AlBi2TiO6 (space group No. 148) ((0001) plane strained biaxially by -1.2%) was studied in PET-OMat-S (machine-learned potential), where its strain energy equals 2.998 meV per atom and its mean biaxial stress (tension positive) equals -3.215 GPa.